Within r2SCAN, In at the Cu position in 2H-YCuO2 (substituted fraction x = 1/8) is found to have a unit-cell parameter a of 3.543 Å, a lattice parameter c of 11.48 Å, an average nearest-neighbor distance at the 2-coordinate dopant site of 2.172 Å and a volumetric strain based on volume per atom of 1.573 %. Within r2SCAN, Pb5Sn3Te8 (No. 65) is found to have a unit-cell parameter a of 12.95 Å, a b-axis length of 12.95 Å and a lattice parameter c of 6.477 Å. Within r2SCAN, S at the O position (site 2 of 5) in Y3WO7 (No. 20) (substituted fraction x = 1/28) is found to have a unit-cell parameter a of 7.362 Å, a b-axis length of 10.57 Å, a lattice parameter c of 7.481 Å, an average nearest-neighbor distance at the 2-coordinate dopant site of 2.363 Å and a volumetric strain based on volume per atom of -0.141 %. SnSi4Ge5 (R3m) was studied in r2SCAN, where its unit-cell parameter a equals 3.999 Å and its lattice parameter c equals 49.15 Å.